First-principles data

r2SCAN predicts that Sn4In2NiSr2 [I4/mmm] has a calculated band gap including spin-orbit coupling of 0.00 eV.
r2SCAN predicts that Lu2Ca [Fd-3m] has a spectral position of the reflectivity minimum of 560 nm and a minimum reflectance of the dip of 52 %.
r2SCAN predicts that TaSc3O7 [C2221] has an effective electron mass in the c direction of 1.4 m_0, an electron m* (∥ a) of 2.5 m_0 and an electron m* (∥ b) of 3.0 m_0.
r²SCAN+U gives Cu2Ti3WP6O24 [P1] a first-neighbor distance r(P–O) of 1.51 Å, a first-neighbor distance r(Ti–O) of 1.89 Å, a first-neighbor distance r(Cu–O) of 1.90 Å and a first-neighbor distance r(W–O) of 1.98 Å.
r²SCAN+rVV10 gives C10H18N2O3 [P21] an avg. Bader vol. (C) of 7.6 Å3, an avg. Bader vol. (H) of 6.4 Å3, an avg. Bader vol. (O) of 15.5 Å3 and an avg. Bader vol. (N) of 11.1 Å3.
r2SCAN predicts that In2Ir [Fddd] has a partial DOS of Ir 5d states at E_F per eV and Ir atom of 0.60, a partial DOS of In 5s states at E_F per eV and In atom of 0.092 and a partial DOS of In 5p states at E_F per eV and In atom of 0.31.
r2SCAN gives Sc5Hf3 [Pmm2] a B_0 of 73 GPa.
r2SCAN predicts that RhBaSiN [P4/nmm] has a first-neighbor distance r(Si–N) of 1.69 Å, a first-neighbor distance r(Rh–Si) of 2.38 Å and a first-neighbor distance r(Ba–N) of 2.81 Å.
r2SCAN gives BeErRbF6 [P21/m] a VB1–VB2 splitting of 0.00 eV.
r2SCAN gives CuCoCa2N [P4/mmm] an interband imaginary permittivity ε″ at 3 eV of 9.7 and an interband imaginary permittivity ε″ at 5 eV of 3.7.
r2SCAN predicts that SnNi2Ce2 [Immm] has a relative change in magnetic moment per unit volumetric strain, (dM/M)/(dV/V) of 1.39 and a B of 72.6 GPa.
r2SCAN gives ErNiC2 [Amm2] a single-crystal elastic constant C11 of 234 GPa, a single-crystal elastic constant C12 of 68.2 GPa, a single-crystal elastic constant C13 of 83.1 GPa, a single-crystal elastic constant C22 of 423 GPa, a single-crystal elastic constant C23 of 176 GPa and a single-crystal elastic constant C33 of 359 GPa.